Simulation summary

Compound & Space group & Case & Method & Remark & Result & measured \\
\hline
WMo4 & C2/m & - & PW91 & - & density of states within about 0.4 eV of the Fermi level 0.635 states/eV per atom & - \\
Al$_2$As$_3$Ga(11$\bar{2}$0) surface & P3m1, No. 156 & 4.0 Å thin film & GGA-PBE & - & electron affinity 3.48 eV & - \\
ordered AlSb$_{0.25}$As$_{0.75}$ & P$\bar{4}$3m, No. 215 & - & PET-OMat-S (machine-learned potential) & - & bulk modulus 62 GPa & - \\
CdGaS$_4$Sb & C2, No. 5 & - & SevenNet-0 (machine-learned potential) & - & volume 26.5 Å³/atom & - \\
Li$_2$Sn$_5$(100) surface & P4/mbm, No. 127 & 15.3 Å thin film & PBE+D3(BJ) & - & work function 3.75 eV & - \\
BeGeAs2 & R3m & (11-20) surface, 3.8 Å film & PBE+D3(BJ) & doubtful: it includes the strain energy of another functional's geometry & surface energy 0.81 J/m2 & - \\
ordered Mg$_{0.5}$Cd$_{0.5}$Sn$_{0.5}$Si$_{0.5}$O$_3$ & R3, No. 146 & neutral Cd on the Sn site, 70-atom host supercell & r²SCAN+rVV10 & - & net spin moment of the cell 2 μB; largest spin moment on one atom 0.245 μB & - \\
Mg2CdZnO4 & Amm2 & - & PBE+D3 & - & mean electronic relative permittivity 3.825; long-wavelength refractive index (mean over directions) 1.956 & - \\
ordered Zn$_{0.4}$Cd$_{0.6}$S$_{0.2}$Se$_{0.4}$Te$_{0.4}$ & Cm, No. 8 & - & Stillinger-Weber (force field) & - & volume 27.2 Å³/atom & - \\
C$_3$GeSi$_3$Sn & P3m1, No. 156 & Sb atom occupying a Si lattice site (next to 3 C), 1 out of 12 & GGA-PBE & - & density of states within about 0.4 eV of the Fermi level 0.169 states/eV per atom & - \\
MgS & P6$_3$mc, No. 186 & N atom occupying a S lattice site (site 4 of 4), 1 out of 24 & GGA-PBEsol & - & lattice constant a 3.988 Å; lattice constant c 25.66 Å; mean distance from the doped site to its 4 nearest neighbours 2.093 Å; change in volume per atom -2.125 % & - \\
FeLiN(11$\bar{2}$0) surface & P6$_3$mc, No. 186 & 8.8 Å thin film & GGA-PBEsol & doubtful & mean distance to the nearest neighbour 1.844 Å; distance between the film's outermost nuclei 7.535 Å; shortest distance between two atoms 1.733 Å & - \\
H$_2$O$_6$P$_2$Zr & P$\bar{3}$m1, No. 164 & nanosheet, 2-layer & PBE+D3(BJ) & - & calculated smallest direct gap 4.320 eV & - \\
GeO$_4$Ti(001) surface & P2$_1$/c, No. 14 & 7.4 Å thin film & HSE06 & - & calculated smallest direct gap 3.616 eV & - \\
Al$_3$In$_2$N$_8$Y$_3$ & Pm, No. 6 & - & PET-OMat-S+D3(BJ) (machine-learned potential) & - & volume 14.0 Å³/atom & - \\
ordered Ba$_{0.5}$Sr$_{0.5}$Ti$_{0.5}$Hf$_{0.5}$O$_3$ & I$\bar{4}$, No. 82 & - & RPBE & doubtful & electron effective mass 0.74 m_e & - \\
PtCu & C2/m & (100) surface, 14.6 Å film & PET-MAD-S 1.6 (machine-learned potential) & - & surface energy 2.00 J/m2 & - \\
As$_2$In$_3$Sb & Cmc2$_1$, No. 36 & - & MACE-MPA-0+D3(BJ) (machine-learned potential) & - & shear modulus (Hill average) 19.10 GPa; Young's modulus (Hill average) 50.96 GPa; highest zone-centre vibration of the computed cell 221.7 cm⁻¹; Poisson's ratio (Hill average) 0.334; Vickers hardness (empirical estimate) 2.884 GPa; longitudinal speed of sound in a polycrystal 3.706 km/s & - \\
rock salt EuO(110) surface & - & 3.5 Å thin film & GGA-PBEsol & - & largest spin moment on one atom 6.379 μB & - \\
Ga3PAs2 & Imm2 & (010) surface, 5.9 Å film & PBE+D3 & - & surface energy 0.82 J/m2 & - \\
ordered Ga$_{0.5}$Al$_{0.5}$Sb$_{0.75}$As$_{0.25}$ & Pm, No. 6 & - & GGA-PBE & - & formation energy -0.21 eV/atom & - \\
rhombohedral Sb$_2$Se$_3$ & - & nanosheet, 1L & HSE06 & - & electron affinity 4.70 eV & Sb2Se3 (Pnma): electron affinity 4.15 eV \\
FeMn$_3$ & Pm$\bar{3}$m, No. 221 & - & GGA-PBEsol & - & density 8.968 g/cm³; mean distance to the nearest neighbour 2.435 Å; lattice constant a 3.444 Å; mean distance from Fe to its 12 nearest neighbours 2.435 Å; mean distance from Mn to its 12 nearest neighbours 2.435 Å & - \\
hcp Ru & P63/mmc & (0001) surface, 6.4 Å film & WC & - & density of states within about 0.2 eV of the Fermi level 0.949 states/eV per atom & - \\